Simulation summary

formula & symmetry & method & shear modulus μ [GPa] & E [GPa] & Poisson's ratio & density [g/cc] & bulk modulus under hydrostatic loading [GPa] & universal elastic anisotropy index \\
\hline
BaB4O6F2 & P21/c & r2SCAN meta-GGA & 31.3 & 77.5 & 0.24 & 3.58 & 38.4 & 6.5 \\
tetragonal PtRu$_{2}$Ti$_{3}$ & P4/mmm, no. 123 & r2SCAN meta-GGA & 79.5 & 213 & 0.34 & 10.1 & 221 & 0.01 \\
orthorhombic Ag$_{4}$Sc$_{3}$Si$_{4}$ & Immm, no. 71 & r2SCAN meta-GGA & 38.0 & 99.9 & 0.31 & 5.68 & 74.3 & 2.2 \\
Y6AlBi2 & P-62m & r²SCAN+rVV10 & 33.9 & 85.5 & 0.26 & 6.21 & 59.5 & 0.12 \\
monoclinic Ga$_{21}$Ni$_{10}$Y$_{4}$ & C2/m, no. 12 & r2SCAN meta-GGA & 65.2 & 165 & 0.27 & 7.56 & 117 & 0.22 \\
MgNi2H3 & Cmce & r2SCAN meta-GGA & 63.3 & 163 & 0.29 & 5.30 & 126 & 0.19 \\
orthorhombic Au$_{2}$BaP$_{4}$ & Fddd, no. 70 & r2SCAN meta-GGA & 15.8 & 42.4 & 0.35 & 6.67 & 39.2 & 5.5 \\
orthorhombic Bi$_{3}$GaS$_{6}$ & Cmc2$_{1}$, no. 36 & r²SCAN+rVV10 & 20.1 & 54.4 & 0.35 & 6.05 & 59.9 & 0.32 \\
Zr5Te8 & C2/m & r²SCAN+rVV10 & 32.2 & 80.1 & 0.24 & 6.49 & 51.7 & 0.27 \\
monoclinic MgMn$_{2}$O$_{12}$Si$_{4}$ & C2, no. 5 & r²SCAN+U & 73.4 & 187 & 0.27 & 3.52 & 137 & 0.16 \\
Ti5MoFe4 & P4/mmm & r2SCAN meta-GGA & 87.9 & 230 & 0.31 & 6.97 & 199 & 0.22 \\
monoclinic La$_{2}$O$_{6}$RhSc & P2$_{1}$/c, no. 14 & r2SCAN meta-GGA & 75.2 & 198 & 0.32 & 6.76 & 179 & 0.57 \\
hexagonal Cu$_{2}$SbTe & P-6m2, no. 187 & r2SCAN meta-GGA & 25.8 & 70.2 & 0.36 & 7.83 & 84.6 & 0.04 \\
rhombohedral CaIn$_{4}$MnO$_{8}$ & R3m, no. 160 & r²SCAN+U & 41.5 & 113 & 0.37 & 5.90 & 142 & 1.1 \\
tetragonal Ba$_{3}$In$_{2}$O$_{6}$ & I4/mmm, no. 139 & r2SCAN meta-GGA & 41.8 & 110 & 0.32 & 6.41 & 99.9 & 0.93 \\
tetragonal BLa$_{2}$Pt$_{6}$Si & I4mm, no. 107 & r2SCAN meta-GGA & 56.1 & 151 & 0.34 & 13.8 & 162 & 0.03 \\